First-principles data

According to r²SCAN, Ba3Si2O7 (space group #14) has a volume of 18 Å³/atom.
According to r²SCAN, InIrSm (space group #186) has a bulk modulus of 96 GPa.
At the r²SCAN level, Si24O50 (space group #119) shows a density of 1.81 g/cm³, an energy above competing phases of 15 meV/atom and a cohesive energy of 6.36 eV/atom.
At the r2SCAN+rVV10 level, MoWSe2S2 (space group #187) shows a volume of 20 Å³/atom.